DFT-LDA predicts that Co3Ga2 [P4/mmm] has a maximum site-projected spin moment of 1.707 μB.
r²SCAN gives RhTi2 [I4/mmm, No. 139] (at 7.5 GPa) an electronic density of states near the Fermi level (within about 0.2 eV) of 0.391 states/eV per atom and a mean Fermi velocity ⟨v_F⟩ of 4.800 10⁵ m/s.
MS0 gives Li2GeBr4 [I4/mmm] a formation energy of -1.02 eV atom⁻¹.
GGA-PBEsol predicts that CrSrO2 [P4/mmm, No. 123] (-1% isotropic strain within the (100) plane) has a magnetization M of 0.00 μB/atom.
r2SCAN-L predicts that Ag3V [I4/mmm, No. 139] (remark: not the ground state) has a magnetization M of 0.72 μB/atom.
HSE gives ordered In0.5Ga0.5As [P3m1, No. 156] a calculated smallest direct gap of 0.529 eV. Experiment gives In0.5Ga0.5As (alloy, F-43m) a band gap of 0.72 eV (polycrystal, 300 K, direct, n = 5e16 to 2.5e18 cm-3, photoconductivity).
HSE predicts that Al2In4PAs5 [P3m1, No. 156] has a formation energy of -0.43 eV atom⁻¹.
WC predicts that MgY2Ag [P4mm] (remark: doubtful: it includes the strain energy of another functional's geometry) has a ΔE (vs. P4/mmm phase) of 77.67 meV per atom.